First-principles data

When CF$_3$ on clean Co(0001) (molecularly adsorbed at 1.19 per nm²) is calculated with r2SCAN+rVV10 (remark: this method missed its lab check), the adsorption energy, negative when adsorption is favourable is -1.91 eV.